DFT results

Compound & Symmetry & Theory & Remark & Enthalpy of mixing ΔH_mix from the P1 end members InGaPAs and InGaPSb [meV atom⁻¹] \\
\hline
In3Ga3P3SbAs2 & Cm & GGA-PBEsol & - & 18.89 \\
In3Ga3P3Sb2As & Cm & optB88-vdW & doubtful: it includes the strain energy of another functional's geometry & -5.777 \\